Computed values

According to HSE06, a Ga dangling bond (backed by three N) near the interface of Si3N4 on GaN(1-100) (0.6 Å into the GaN from interface 1) (remark: one site in one model; shallow levels aren't counted) has an equilibrium charge state with EF = E_VBM of GaN of 1 e and a lowest-energy charge state with the Fermi level at the GaN CBM of 0.00 e.
According to r2SCAN, an N vacancy with added H near the interface of Al2O3 on GaN(0001) (6.2 Å into the GaN from interface 2, the N face, (000-1), of GaN against Al2O3) (remark: one site in one model; shallow levels aren't counted; the passivant doesn't stay bonded at the defect) has an equilibrium charge state with EF = E_VBM of GaN of 2 e and a lowest-energy charge state with the Fermi level at the GaN CBM of 0.00 e.
According to r2SCAN, an N vacancy with added 2 H near the interface of pseudomorphic Al0.25Ga0.75N on GaN(0001) (1.0 Å into the Al0.25Ga0.75N from interface 1, the Ga face, (0001), of GaN against Al0.25Ga0.75N) (remark: one site in one model; shallow levels aren't counted) has an equilibrium charge state with EF = E_VBM of GaN of 3 e and a lowest-energy charge state with the Fermi level at the GaN CBM of 1 e.
According to HISS, an N vacancy near the interface of pseudomorphic Al0.5Ga0.5N on GaN(0001) (in Al0.5Ga0.5N, 4.1 Å from interface 2 (GaN (000-1), N face, against Al0.5Ga0.5N), 2 Al + 2 Ga first neighbours) (remark: one site in one model; shallow levels aren't counted) has an equilibrium charge state with EF = E_VBM of GaN of 3 e and a lowest-energy charge state with the Fermi level at the GaN CBM of -1 e.